[HISS] beta-silicon nitride, Si_{N}-Vac_{N} associate, N sites with 3 Si ligands, mean bond length 1.73 Å, and 3 Si ligands, mean bond length 1.74 Å, net spin moment 0 μB when the charge is +2 and 1 μB when it is +1, metastable geometry at charge +1 (remark: this method missed its lab check): (2+/+) CTL above the VBM = 3.38 eV, (2+/+) CTL below the CBM = 3.24 eV
[dielectric-dependent range-separated hybrid r²SCAN] substitutional Se on the Sn site in a freestanding puckered SnSe monolayer (remark: a shallow level, mostly set by the cell's size; depends on the cell's size; the same atoms are lower as another defect; one charge is never the lowest in HSE06 (negative U); an unsure charge correction; such values missed their lab check): (−/2−) CTL above the VBM = 0.76 eV, (−/2−) CTL below the CBM = 1.43 eV, (-1/-2) charge transition level relative to the vacuum level = -4.32 eV
[r²SCAN] monoclinic hafnium oxide [P21/c], point defect Ti_{Hf}, spin magnetic moments of 1 and 2 μB in charge states -1 and -2, respectively (remark: this method missed its lab check): (−/2−) CTL above the VBM = 4.44 eV, (−/2−) CTL below the CBM = 0.14 eV
[r²SCAN] cubic boron nitride, point defect Co_{B}, energetically preferred configuration in each charge state (remark: the spin is unsure; not checked against measurements): (+/0) CTL above the VBM = 0.90 eV, pressure coefficient of the energy separation from the VBM up to the (+1/0) level = 4 meV/GPa, pressure dependence of the (+1/0) level depth below EC, d(EC − ET)/dP = -1 meV/GPa
[HISS] α-quartz silica, As_{Si}-H_{i} associate, total spin moment of 1 μB in the +1 charge state and 0 μB in the 0 charge state, with a metastable structure in the 0 charge state (remark: one charge is never the lowest (negative U); this method missed its lab check): (+/0) CTL above the VBM = 2.75 eV, donor ionization energy (+/0) = 6.22 eV
[r²SCAN with HSE06 band edges] magnesium aluminate spinel, point defect As_{i} (remark: a lower state may be missing; the host's gap may be too narrow): acceptor ionization energy (0/−) = 5.18 eV, (0/−) CTL below the CBM = 2.00 eV
[HSE06 + a hydrogenic model with r²SCAN's band mass] monoclinic gallium oxide, point defect Cu_{i} (remark: a lower state may be missing; less sure for a partly filled d or f shell; the host's gap may be too narrow; this method missed its lab check): (+/0) CTL above the VBM = 4.19 eV, donor ionization energy (+/0) = 0.03 eV
[r²SCAN with HSE06 band edges] B-Ta2O5 [C2/c], interstitial Pd (remark: a lower state may be missing; less sure for a partly filled d or f shell; the host's gap is unsure): (3+/2+) CTL above the VBM = 2.14 eV, (3+/2+) CTL below the CBM = 2.60 eV
[G0W0@r²SCAN + r²SCAN relaxation energies] zinc-blende aluminum phosphide [F-43m], point defect H_{P} (remark: not converged with the cell's size; not checked against measurements): (2+/0) CTL above the VBM = 1.37 eV
[HSE] FeSi-type ruthenium monosilicide, point defect Te_{Si} (remark: an unsure finite-size correction; spin-orbit coupling matters here, and is left out; a less sure level; a level near a band edge may be too shallow; a charge may not be stable; this method missed its lab check): (2+/+) CTL above the VBM = 0.36 eV, (2+/+) CTL below the CBM = 0.39 eV, (+/0) CTL above the VBM = 0.51 eV, donor ionization energy (+/0) = 0.24 eV
[r²SCAN] silicon (Si), point defect Mn_{Si}, spin magnetic moments of 2 and 3 μB in charge states +1 and 0, respectively (remark: may be a broken-symmetry spin state; this method missed its lab check): (+/0) CTL above the VBM = 0.14 eV, donor ionization energy (+/0) = 0.64 eV; vs lab value: Si (Fd-3m): defect level above the valence band 0.39 eV (for Mn, substitutional Mn, single donor (0/+)), defect level below the conduction band 0.43 eV (for Mn, donor)
[G0W0@r²SCAN + r²SCAN relaxation energies] disilicon dinitride oxide (Si2ON2) [Cmc21], point defect Sc_{Si} (remark: less sure for a partly filled d or f shell; an unsure finite-size correction; the host's gap may be too narrow; not converged with the cell's size; not checked against measurements): (−/3−) CTL above the VBM = 7.07 eV
[dielectric-dependent range-separated hybrid r²SCAN] C on N's site in free-standing monolayer ZrNCl (β) (remark: one charge is never the lowest in HSE06 (negative U); such values missed their lab check): (+/0) CTL above the VBM = 1.93 eV, donor ionization energy (+/0) = 1.95 eV, (+1/0) charge transition level relative to the vacuum level = -6.04 eV, acceptor ionization energy (0/−) = 1.89 eV, (0/−) CTL below the CBM = 1.99 eV, (0/-1) charge transition level relative to the vacuum level = -6.08 eV
[HSE] aluminum nitride (AlN), point defect C_{N}, spin magnetic moments of 1 and 0 μB in charge states 0 and -1, respectively (remark: this level is far from its measurements): acceptor ionization energy (0/−) = 1.67 eV, (0/−) CTL below the CBM = 3.92 eV
[HSE] a-InGaZnO4 (cooled at 3 K/ps) with interstitial O, at a site where it rests at charge 0 as a peroxide ion, with O bonded to Ga at 1.89 Å, In at 2.19 Å, and O bonded to Zn at 1.96 Å, In at 2.25 Å, Ga at 2.33 Å (remark: a learned potential made the glass; not checked against measurements, and a related check on crystals missed; one site in one model): (0/2−) CTL above the VBM = 1.46 eV
[r²SCAN] 4H-silicon carbide [P63mc], Cl_{C}-H_{i} associate, energetically preferred configuration in each charge state (remark: its two charges lie on unlike sites or axes; not checked against measurements): (+/0) CTL above the VBM = 2.09 eV, pressure coefficient of the energy separation from the VBM up to the (+1/0) level = 3 meV/GPa, pressure dependence of the (+1/0) level depth below EC, d(EC − ET)/dP = -1 meV/GPa
[DD-RSH-CAM] zinc telluride (ZnTe), point defect W_{i} (remark: a lower state may be missing; spin-orbit coupling matters here, and is left out; less sure for a partly filled d or f shell; this method missed its lab check): (3+/2+) CTL above the VBM = 0.48 eV, (3+/2+) CTL below the CBM = 2.32 eV, (2+/+) CTL above the VBM = 1.08 eV, (2+/+) CTL below the CBM = 1.72 eV, (+/0) CTL above the VBM = 1.69 eV, donor ionization energy (+/0) = 1.11 eV
[dielectric-dependent range-separated hybrid r²SCAN] Sn on S's site in free-standing monolayer SnS (puckered) (remark: the same atoms are lower as another defect; an unsure charge correction; such values missed their lab check): (2+/+) CTL above the VBM = 0.92 eV, (2+/+) CTL below the CBM = 2.16 eV, (+2/+1) charge transition level relative to the vacuum level = -4.75 eV
[HISS] gallium nitride (GaN), point defect N_{Ga}, total spin moment of 0 μB in the 0 charge state and 1 μB in the -1 charge state, with a metastable structure in the 0 charge state (remark: this method missed its lab check): acceptor ionization energy (0/−) = 2.46 eV, (0/−) CTL below the CBM = 1.60 eV
[HSE] Mg_W defect in a free-standing 2H-WSe2 monolayer (remark: such values missed their lab check): (+/0) CTL above the VBM = 0.10 eV, donor ionization energy (+/0) = 1.97 eV, (+1/0) charge transition level relative to the vacuum level = -5.37 eV, acceptor ionization energy (0/−) = 0.92 eV, (0/−) CTL below the CBM = 1.16 eV, (0/-1) charge transition level relative to the vacuum level = -4.56 eV
[r²SCAN with HSE06 band edges] InAl7N8 [Cm], B on Al's site, an ordered alloy, on the 4b site with 4 N neighbours at a mean 1.89 Å (remark: the host's gap may be too narrow): (+/0) CTL above the VBM = 0.98 eV, donor ionization energy (+/0) = 3.55 eV
[DD-r²SCAN] HfZrO4 [Pc], vacancy of Zr, net spin 1 μB at charge -3 and 0 μB at charge -4, in a metastable form at charge -4 (remark: one charge is never the lowest (negative U)): (3−/4−) CTL above the VBM = 2.26 eV, (3−/4−) CTL below the CBM = 4.07 eV
[r²SCAN with HSE06 band edges] gallium arsenide (GaAs), point defect Ti_{i} (remark: a lower state may be missing; spin-orbit coupling matters here, and is left out; less sure for a partly filled d or f shell): (2+/+) CTL above the VBM = 0.44 eV, (2+/+) CTL below the CBM = 0.92 eV
[HSE] hafnon (hafnium silicate), point defect La_{Hf}, energetically preferred configuration in each charge state (remark: not checked against measurements): acceptor ionization energy (0/−) = 0.51 eV, pressure coefficient of the energy separation from the VBM up to the (0/-1) level = -3 meV/GPa, pressure dependence of the (0/-1) level depth below EC, d(EC − ET)/dP = 28 meV/GPa
[r²SCAN+rVV10+SOC] freestanding 2H-WS2 (monolayer, 2% biaxial tensile strain) with one S interstitial inside the sheet (remark: the same atoms are lower as another defect; one charge is never the lowest in HSE06 (negative U); such values missed their lab check): acceptor ionization energy (0/−) = 1.94 eV, (0/−) CTL below the CBM = -0.52 eV, (0/-1) charge transition level relative to the vacuum level = -3.85 eV
[DD-RSH-CAM] rutile (titanium dioxide), point defect P_{Ti} (remark: this method missed its lab check): (+/0) CTL above the VBM = 3.15 eV, donor ionization energy (+/0) = 0.93 eV
[DD-r²SCAN] alpha-alumina [R-3c], Si_{Al}-Vac_{Al} associate, energetically preferred configuration in each charge state (remark: not checked against measurements): (−/2−) CTL above the VBM = 2.67 eV, pressure coefficient of the energy separation from the VBM up to the (-1/-2) level = 4 meV/GPa, pressure dependence of the (-1/-2) level depth below EC, d(EC − ET)/dP = 46 meV/GPa
[r²SCAN+rVV10+SOC] OH-substituted 1T-SnSe2 single layer, OH on the Se sublattice, free-standing (remark: a shallow level, mostly set by the cell's size; depends on the cell's size; such values missed their lab check): (+/0) CTL above the VBM = 0.74 eV, donor ionization energy (+/0) = 0.34 eV, (+1/0) charge transition level relative to the vacuum level = -5.56 eV
[r²SCAN+rVV10 on r²SCAN geometries] copper interstitial in amorphous WO3, ensemble mean over amorphous models, lowest-energy site in each (remark: not checked against measurements; a learned potential made the glass): (2+/+) CTL above the VBM = 1.86 eV
[DD-RSH-CAM] rutile tin dioxide, point defect Mn_{Sn} (remark: less sure for a partly filled d or f shell; the host's gap may be too wide; this method missed its lab check): acceptor ionization energy (0/−) = 2.39 eV, (0/−) CTL below the CBM = 1.75 eV
[r²SCAN with HSE06 band edges + a polaron self-interaction correction] ordered Sc0.125Al0.875N [Cm], point defect S_{N}, ordered alloy, Wyckoff position 2a, coordinated by 4 Al at an average distance of 1.94 Å (remark: the host's gap may be too narrow; this method missed its lab check): (+/0) CTL above the VBM = 4.91 eV, donor ionization energy (+/0) = 0.44 eV
[G0W0@r²SCAN + r²SCAN relaxation energies] zircon-type ZrSiO4, point defect Cu_{i} (remark: a lower state may be missing; less sure for a partly filled d or f shell; the carriers may be the host's own; the host's gap may be too narrow; not converged with the cell's size; not checked against measurements): (2+/+) CTL above the VBM = 2.51 eV